HSE06 gives a (11-20)-oriented surface of ordered Hf0.75Ti0.25As (space group No. 156) (5.6 Å film) (remark: doubtful: it includes the strain energy of another functional's geometry) a surface formation energy of 1.56 J/m².
r2SCAN+D3(BJ) gives InSbSe (space group Cm) a direction-averaged hole mass m_h (harmonic mean) of 0.593 mₑ.
HSE06 predicts that Sr2IrGe (space group No. 38) (remark: doubtful: it includes the strain energy of another functional's geometry) has an E_form of -0.48 eV per atom.
r2SCAN+D3(BJ) predicts that a sheet of GaSF (space group P3m1) (2 layers) has an avg. NN distance r_NN of 1.916 Å, a thickness d from the bottommost to the topmost atom of 8.075 Å and a mean layer spacing of 5.374 Å.
HSE06 predicts that Ti2Pt2In (space group P4/mbm) (remark: doubtful: it includes the strain energy of another functional's geometry) has an E_form of -0.90 eV per atom.
r2SCAN+SOC predicts that a neutral aluminum vacancy defect (Vac_Al) (site 2 of 3) in IrRh4Al5 (space group No. 123) (40-atom cell, from the pure elements) has a defect formation energy of 2.41 eV.
HSE06 predicts that a (010)-oriented surface of Bi2InS4I (space group No. 12) (3.9 Å film) has a calculated minimum direct band gap of 3.011 eV.
PBEsol gives Mn4Ni3Pd (space group No. 139) a density of 8.303 g/cc, an avg. NN distance r_NN of 2.541 Å, a cell parameter a of 5.685 Å, a cell parameter along the c axis of 6.215 Å, a mean separation ⟨d⟩ between palladium and its 12 closest neighbors of 2.641 Å and a mean separation ⟨d⟩ between nickel and its 12 closest neighbors of 2.641 Å.